DFT results

| Formula | Space group | System | Theory | Remark | Isotropic component of the phosphorus-31 hyperfine tensor [MHz] | Dipolar ³¹P hyperfine coupling T (A∥ = A_iso + 2T) [MHz] |
|---|---|---|---|---|---|---|
| zinc-blende indium(III) phosphide | F-43m | P(i), charge +2, spin 1/2, about C3v symmetry, nucleus: P with 4 In at 2.56 to 2.57 Å, 3.19 Å from the atom with the most spin | HSE06 | this charge is never the stable one; the isotropic part lacks core polarization | 74.8 | 3.40 |
| zinc-blende gallium(III) phosphide | - | Ga(i), charge 0, spin 1/2, about Cs symmetry, nucleus: P with 5 Ga at 2.37 to 2.62 Å, 2.43 Å from the atom with the most spin, mean of 2 alike | HSE06 | this charge is never the stable one; the state is in doubt; the isotropic part lacks core polarization | 181 | 8.11 |